Calculated properties

Task: estimate the DFT (r2SCAN) result for a substitutional Co impurity at the Ni site (site 1 of 3) in MnFe3Ni3 (R3m, rhombohedral) (8.33% Co doping).
Answer: D(E) averaged from about 0.4 eV below to about 0.4 eV above EF 0.916 states/eV per atom, spin polarization near EF -39.19 %, total magnetic moment per cell 52.66 Bohr magnetons and largest local magnetic moment (spin contribution) 2.744 Bohr magnetons

Q: What does DFT (LDA) give for a substitutional Co impurity at the Cu site (next to 4 Cu, 2 Ge and 6 Zn) in Cu6Zn5Ge (P2/m, monoclinic) (on 1 of 12 sublattice sites) (remark: doubtful: the cells may differ in a second way, such as a distortion that only some of them made, so their differences needn't come from the stated change)?
A: The D(E) averaged from about 0.4 eV below to about 0.4 eV above EF is 0.282 states/eV per atom.

Task: estimate the DFT (r2SCAN) result for a substitutional Cd impurity at the Ag site (site 1 of 3) in SrMg2Ag9 (C2/m, monoclinic) (on 1 of 27 sublattice sites).
Answer: D(E) averaged from about 0.4 eV below to about 0.4 eV above EF 0.329 states/eV per atom

Task: estimate the hybrid DFT (HSE06) result for Ti11PbAu4 (Immm) (close pair).
Answer: D(E) averaged from about 0.4 eV below to about 0.4 eV above EF 0.642 states/eV per atom

Task: estimate the DFT (LDA) result for NbSe3 (P2_1/m, monoclinic).
Answer: D(E) averaged from about 0.4 eV below to about 0.4 eV above EF 0.344 states/eV per atom

Task: estimate the DFT (r2SCAN) result for a neutral O-site vacancy in Hf6O (R-3, rhombohedral) (28-atom supercell).
Answer: D(E) averaged from about 0.4 eV below to about 0.4 eV above EF 0.578 states/eV per atom

Task: estimate the AM05 result for MoAl12 (Im-3, cubic) (remark: doubtful).
Answer: D(E) averaged from about 0.4 eV below to about 0.4 eV above EF 0.324 states/eV per atom

Task: estimate the DFT (r2SCAN) result for a neutral Ga-site vacancy in Y2Co2Ga (P4/mbm, tetragonal) (30-atom supercell).
Answer: D(E) averaged from about 0.4 eV below to about 0.4 eV above EF 0.808 states/eV per atom, spin polarization near EF -32.83 %, total magnetic moment per cell 11.84 Bohr magnetons and largest local magnetic moment (spin contribution) 1.469 Bohr magnetons

Q: What does SOGGA11 give for a substitutional Mo impurity at the Ti site (6-fold site) in Ti2Ni (Fd-3m, cubic) (on 1 of 16 sublattice sites)?
A: The D(E) averaged from about 0.4 eV below to about 0.4 eV above EF is 1.520 states/eV per atom.

Q: What does vdW-DF2 give for a neutral native N interstitial in V2AlN (R-3m, rhombohedral) (28-atom supercell)?
A: The D(E) averaged from about 0.4 eV below to about 0.4 eV above EF is 0.822 states/eV per atom.

Task: estimate the HSE12 result for a substitutional Te impurity at the Se site (6-fold site) in Y4Se3O2 (C2/m, monoclinic) (on 1 of 9 sublattice sites).
Answer: D(E) averaged from about 0.4 eV below to about 0.4 eV above EF 0.252 states/eV per atom

Task: estimate the DFT (LDA) result for Ga substituting for Co in Fe2CoGe (F-43m) (1 in 8).
Answer: D(E) averaged from about 0.4 eV below to about 0.4 eV above EF 0.780 states/eV per atom, spin polarization near EF -20.03 %, total magnetic moment per cell 38.14 Bohr magnetons and largest local magnetic moment (spin contribution) 2.490 Bohr magnetons

Q: What does DFT-PBEsol give for a substitutional K impurity at the Sr site (12-fold site) in Sr3In11 (C2/m, monoclinic) (on 1 of 6 sublattice sites)?
A: The D(E) averaged from about 0.4 eV below to about 0.4 eV above EF is 0.395 states/eV per atom.

Task: estimate the DFT (r2SCAN) result for VPtPd6 (P4/mmm, tetragonal).
Answer: D(E) averaged from about 0.4 eV below to about 0.4 eV above EF 1.019 states/eV per atom and largest local magnetic moment (spin contribution) 0.007 Bohr magnetons

Task: estimate the DFT (r2SCAN) result for a neutral Pd-site vacancy in BaPtPdIn2 (P4/nmm, tetragonal) (30-atom supercell).
Answer: D(E) averaged from about 0.4 eV below to about 0.4 eV above EF 0.542 states/eV per atom

Task: estimate the r2SCAN+rVV10 result for V substituting for Mo (4-fold site) in MoRuCoSi3 (R3m) (1 in 6).
Answer: D(E) averaged from about 0.4 eV below to about 0.4 eV above EF 0.337 states/eV per atom

Task: estimate the DFT-PBEsol result for a neutral Cu-site vacancy (site 4 of 5) in Au3Cu5Sn8 (P3m1, trigonal) (48-atom supercell).
Answer: D(E) averaged from about 0.4 eV below to about 0.4 eV above EF 0.351 states/eV per atom

Task: estimate the AM05 result for a substitutional Zr impurity at the vanadium site in L12 VIr3 (25% Zr doping).
Answer: D(E) averaged from about 0.4 eV below to about 0.4 eV above EF 0.583 states/eV per atom

Task: estimate the OFR2 result for TiRu2NiAl2 (P4mm, tetragonal).
Answer: D(E) averaged from about 0.4 eV below to about 0.4 eV above EF 0.417 states/eV per atom

Q: What does hybrid DFT (HSE06) give for CaPtGeSi2 (I4mm)?
A: The D(E) averaged from about 0.4 eV below to about 0.4 eV above EF is 0.235 states/eV per atom.

Q: What does DFT-PBEsol give for a neutral Cu antisite on the Ga site in IrPdCuGa (F-43m, cubic) (32-atom supercell)?
A: The D(E) averaged from about 0.4 eV below to about 0.4 eV above EF is 0.563 states/eV per atom.

Task: estimate the DFT (r2SCAN) result for the neutral B interstitial in AgCuGa (P-6m2, hexagonal) (36-atom supercell).
Answer: D(E) averaged from about 0.4 eV below to about 0.4 eV above EF 0.271 states/eV per atom

Q: What does DFT (r2SCAN) give for a substitutional C impurity at the B site in LaCoBN (P4/nmm, tetragonal) (on 1 of 8 sublattice sites)?
A: The D(E) averaged from about 0.4 eV below to about 0.4 eV above EF is 0.193 states/eV per atom.

Task: estimate the hybrid DFT (HSE06) result for La2TiIr3Si4 (P-4m2, tetragonal).
Answer: D(E) averaged from about 0.4 eV below to about 0.4 eV above EF 0.517 states/eV per atom

Q: What does DFT (r2SCAN) give for a substitutional As impurity at the Bi site (next to 8 Bi and 4 Ca) in CaLaBi6 (P4/mmm, tetragonal) (on 1 of 24 sublattice sites)?
A: The D(E) averaged from about 0.4 eV below to about 0.4 eV above EF is 0.527 states/eV per atom.

Task: estimate the hybrid DFT (HSE06) result for a substitutional Mo impurity at the Ir site in IrGe4 (P3_121, trigonal) (on 1 of 6 sublattice sites).
Answer: D(E) averaged from about 0.4 eV below to about 0.4 eV above EF 0.253 states/eV per atom

Q: What does HISS give for NbW3S7Te (P3m1, trigonal)?
A: The D(E) averaged from about 0.4 eV below to about 0.4 eV above EF is 0.184 states/eV per atom.

Q: What does DFT (r2SCAN) give for a neutral Al antisite on the Pt site (5-fold site) in BaPt2Al2 (P4/nmm, tetragonal) (30-atom supercell)?
A: The D(E) averaged from about 0.4 eV below to about 0.4 eV above EF is 0.522 states/eV per atom.

Q: What does HSE03 give for Sc8Sn3GeN2 (Amm2, orthorhombic)?
A: The D(E) averaged from about 0.4 eV below to about 0.4 eV above EF is 0.601 states/eV per atom.

Q: What does hybrid DFT (HSE06) give for Pd8Cd3Ga (P1)?
A: The D(E) averaged from about 0.4 eV below to about 0.4 eV above EF is 0.239 states/eV per atom and the ΔE_mix vs. C2/m Pd2Cd and C2/m Pd2Ga is -0.275 meV per atom.

Task: estimate the DFT (r2SCAN) result for Nb3Rh (Fm-3m, cubic).
Answer: D(E) averaged from about 0.4 eV below to about 0.4 eV above EF 0.688 states/eV per atom

Q: What does DFT (r2SCAN) give for a neutral Pd-site vacancy in CaPd2Ag4 (I4/mmm, tetragonal) (28-atom supercell)?
A: The D(E) averaged from about 0.4 eV below to about 0.4 eV above EF is 0.312 states/eV per atom.